Calculated properties

a cubic RbF (100)/tetragonal Pb₂ZrTiO₆ (110) [perovskite (100)] junction was studied in r²SCAN+rVV10, where its work of separation (WoS) equals 1.69 J m-2, its shortest nearest-neighbour distance across the interface equals 2.09 angstrom and its interface dipole (ID) equals -1.89 eV.
a-Al₂O₃ with a TiZr metal gate was studied in DFT (r2SCAN) (remark: a learned potential made the glass), where its vacuum work function of the electrode cleaved from the insulator equals 3.45 eV and its rigid work of separation equals 3.82 J m-2.